Computed values

| Crystal | System | Method | Remark | Gibbs energy of the product complex relative to the separated reactants (25 °C) [kJ/mol] |
|---|---|---|---|---|
| Ge–Si bond-breaking reaction in the etching of SiGe by aqueous OH⁻ with N(CH3)4⁺, modeled by the Ge(SiH3)(OH)2-SiH3 cluster | explicit solvation by 3 extra waters, 1 molar etchant in preassociated form, associative channel | ωB97M-V/C-PCM//B3LYP-D4 | this method missed its lab check | -26.8 |
| rupture of the Si–O bond of Si(OSiH3)2(NH2)-OSiH3 (a model cluster for silicon oxynitride) by a water molecule with the aid of H3PO4 in aqueous solution | 3 extra explicit H2O, [etchant] = 1 M, associative pathway | PBE0-D3(BJ)/SMD//B3LYP-D4 | this method missed its lab check | 2.2 |
| reaction of OH⁻ with the cyclic Si(OH)2O(SiH2O) cluster in water (strained SiO2 model, breaking the Si–O bond of Si(OH)2-O) | 3 extra explicit H2O, [etchant] = 1 M, associative pathway | ωB97M-V/C-PCM//B3LYP-D4 | this method missed its lab check | -123.3 |
| Si–O bond rupture in Si(OH)3-OH on reaction with H3PO4 in aqueous medium | 3 extra explicit H2O, [etchant] = 1 M, associative pathway | r2SCAN-D4/SMD//B3LYP-D4 | this method missed its lab check | 5.2 |
| aqueous cleavage of the Si-O bond of Si(OH)2-O in the ring Si(OH)2O(Si(OH)2O)3 (a cluster model of SiO2) by water | associative pathway in pure water, 3 extra explicit H2O | PBE0-D3(BJ)/SMD//B3LYP-D4 | this method missed its lab check | -0.6 |
| NH3-aided reaction of Si(OH)3-NHSiH3 (SiN cluster model) with liquid water to break the Si-N bond | 3 extra explicit H2O, [etchant] = 1 M, associative pathway | LC-ωPBE-D3(BJ)/SMD//B3LYP-D4 | this method missed its lab check | -14.9 |
| the aqueous cleavage of the Si-N bond of Si(NH2)3-NHSi(NH2)3 (a cluster model of silicon nitride) by H3PO4 | 3 further explicit waters, etchant at 1 mol/L, associative path | LC-ωPBE-D3(BJ)/SMD//B3LYP-D4 | this method missed its lab check | -121.4 |
| aqueous cleavage of the B-O bond of B(OH)2-OSi(OH)3 (a cluster model of borosilicate glass) by HF2⁻ with NH4⁺ | explicit solvation by 3 extra waters, 1 molar etchant in preassociated form, associative channel | LC-ωPBE-D3(BJ)/SMD//B3LYP-D4 | this method missed its lab check | -6.8 |
| the aqueous cleavage of the Si-O bond of Si(OH)3-OPO(OH)2 (a cluster model of phosphosilicate glass) by HF with H3O⁺ | 3 further explicit waters, etchant at 1 mol/L, its parts already together, associative path | PBE0-D3(BJ)/SMD//B3LYP-D4 | this method missed its lab check | -31.6 |
| hydrolysis of Si(OH)3–OSiH3 (a cluster mimicking SiO2) at the Si–O bond promoted by H3PO4(aq) | 3 extra explicit H2O, [etchant] = 1 M, associative pathway | r2SCAN-D4/SMD//B3LYP-D4 | this method missed its lab check | 14.0 |
| aqueous cleavage of the Hf-O bond of Hf(OH)3-OTi(OH)3 (a cluster model of doped or mixed HfO2) by HCl | extra explicit H2O: 3, etchant: 1 mol/L, preassociated, pathway: metal binds incoming ligand first | ωB97M-V/C-PCM//B3LYP-D4 | this method missed its lab check; includes the metal's uptake of water; the metal may hold too few waters; forms with a further bridge, which can be much lower, were left out | -61.7 |
| breaking of the Si-C bond in a cluster model of SiCN, Si(NH2)3-CH2SiH3, on reaction with HF2⁻ in the aqueous phase | 3 extra explicit H2O, [etchant] = 1 M, associative pathway | ωB97M-V/C-PCM//B3LYP-D4 | this method missed its lab check | -90.8 |